Ga7Cd (Fm-3m, #225) by DFT-HSE06 => computed band gap 0.00 eV
ZnAg2Pt6 (Fmmm, #69), under biaxial strain of +3.6% in the (001) plane by DFT-PBEsol => density of states within about 0.2 eV of the Fermi level 0.978 states/eV per atom, energy relative to the unstrained cell 23.26 meV/atom, mean in-plane stress, positive in tension 6.159 GPa
YMnNiP2 (I-4m2) by MACE-MPA-0 (machine-learned potential) (remark: without LO-TO splitting) => top optical phonon 296 cm⁻¹
ZnCuAs (P6_3mc, #186) by DFT-PBEsol => elastic constant C33 100.7 GPa, elastic constant C44 17.33 GPa, Poisson's ratio (Hill average) 0.349, longitudinal speed of sound in a polycrystal 4.277 km/s, transverse speed of sound in a polycrystal 2.059 km/s, elastic Debye temperature 265.2 K
NiV2TiSi2 (R-3m, #166) by vdW-DF-cx (remark: doubtful: the average over energy may be far from the value at the Fermi level itself, and can even change the other way) => density of states within about 0.2 eV of the Fermi level 1.030 states/eV per atom
Cu4Au (I4/mmm, #139) by HSE12s => computed band gap 0.00 eV
C6H9N3S2 (P21) by rVV10 => shortest distance from C to its first shell of neighbours 1.084 Å, longest distance from C to its first shell of neighbours 1.694 Å
AlPt2Mn (Cmmm, #65) by DFT-PBEsol (remark: not the ground state) => Poisson's ratio (Hill average) 0.309, longitudinal speed of sound in a polycrystal 4.746 km/s, transverse speed of sound in a polycrystal 2.497 km/s, elastic Debye temperature 343.2 K
AgNaBeSiSe4 (C2, #5) by SOGGA => mean electron mass 0.18 electron masses
Al3Ga3In2As8 (P3m1, #156), under biaxial strain of -0.8% in the (10-10) plane by PET-OMat-S (machine-learned potential) => energy relative to the unstrained cell 1.219 meV/atom, mean in-plane stress, positive in tension -0.985 GPa
Zn5Sr (F-43m, #216) by DFT-r2SCAN => density of states within about 0.2 eV of the Fermi level 0.360 states/eV per atom
ZnLi3Ir8Ge4 (I4/mmm, #139), in the Co8Li3ZnGe4 lattice by DFT-HSE06 => density of states within about 0.4 eV of the Fermi level 0.134 states/eV per atom
Pd2NiLa3Mg3 (P-62m, #189), +2% (10-10) biaxial strain, out-of-plane dimension fixed by DFT-HSE06 => density of states within about 0.2 eV of the Fermi level 0.630 states/eV per atom, energy relative to the unstrained cell 7.434 meV/atom, mean in-plane stress, positive in tension 2.369 GPa
Mo2PbBaO8 (I-4, #82) by MACE-MPA-0 (machine-learned potential) (remark: without LO-TO splitting) => top optical phonon 833 cm⁻¹
BiBa5SbO2 (Cm, #8) by DFT-HSE06 => volume 34.6 Å³ per atom
Co2Pt2Ni3 (R-3m), -3.6% uniaxial strain along [1-100] by DFT-r2SCAN => volume 12.2 Å³ per atom
C3H9Br2ITe (C2/c, #15) by DFT-HSE06 => volume 18.4 Å³ per atom
dibarium trisilicate (P2_1, #4), under biaxial strain of +1.5% in the (001) plane by PBEsol+D3(BJ) (remark: doubtful) => hole mass (harmonic mean over directions) 4.164 m_e
SnCdPb2Te4 (Cccm, #66) by DFT-r2SCAN => volume 32.5 Å³ per atom
TlY2CsSe4 (P-6m2, #187) by DFT-HSE06 => computed band gap 2.34 eV
Ga3Rh3Fe3Ti2Hf (Imm2, #44) by DFT-r2SCAN => density 9.873 g/cm³, mean distance to the nearest neighbour 2.563 Å, lattice constant a 4.236 Å, lattice constant b 12.71 Å, lattice constant c 5.997 Å, mean distance from the Rh site to its 14 nearest neighbours 2.767 Å
Ga4In3SbAs6 (Cm, #8), under biaxial strain of +1% in the (001) plane by DFT-r2SCAN => longest distance from Ga to its first shell of neighbours 2.638 Å, strain normal to the (001) plane -0.536 %
PtIrFe6Ti8 (I4/mmm, #139), under biaxial strain of -1% in the (110) plane by DFT-PBEsol => density of states within about 0.4 eV of the Fermi level 0.785 states/eV per atom, energy relative to the unstrained cell 3.299 meV/atom, mean in-plane stress, positive in tension -3.961 GPa
W2NbS4Te2 (P3m1) by r2SCAN+D3(BJ) => computed band gap 0.00 eV
RhCaO6Br (P312, #149), +2.4% (0001) biaxial strain, out-of-plane dimension fixed by DFT-r2SCAN => energy relative to the unstrained cell 14.84 meV/atom, mean in-plane stress, positive in tension 7.978 GPa
CaBa2S3 (P-3m1, #164) by DFT-r2SCAN => shear modulus (Hill average) 28.75 GPa, Young's modulus (Hill average) 72.10 GPa, elastic constant C11 81.72 GPa, elastic constant C12 28.23 GPa, elastic constant C13 34.25 GPa
CaY2TiP4 (P2/m) by vdW-DF-cx (remark: doubtful: it includes the strain energy of another functional's geometry) => energy of formation -1.38 eV per atom
MgPb2STeSe (Cm, #8) by DFT-r2SCAN => hole mass (harmonic mean over directions) 0.265 m_e, shear modulus (Hill average) 21.83 GPa, Young's modulus (Hill average) 55.09 GPa, Poisson's ratio (Hill average) 0.262, longitudinal speed of sound in a polycrystal 3.164 km/s
Eu2H3Cl (P-3m1, #164), under biaxial strain of +2.4% in the (0001) plane by DFT-PBEsol => volume 15.1 Å³ per atom
Al8Ni2Nb (Immm, #71), under biaxial strain of +1.5% in the (100) plane by DFT-r2SCAN => energy relative to the unstrained cell 4.098 meV/atom, mean in-plane stress, positive in tension 2.917 GPa
TaWMo2S8 (Cm), -3.6% biaxial strain in the (100) plane by r2SCAN+D3(BJ) => longest distance from Ta to its first shell of neighbours 2.417 Å, strain normal to the (100) plane 1.234 %
ReW3O12 (I4mm, #107) by DFT-PBEsol => energy of formation -2.06 eV per atom